Calculated properties

Q: What does r²SCAN+rVV10 give for Co_Li in ilmenite LiNbO3 (x_Co = 12.5%)?
A: The M_tot per cell is 2 Bohr magnetons and the largest on-site spin moment is 2.056 Bohr magnetons.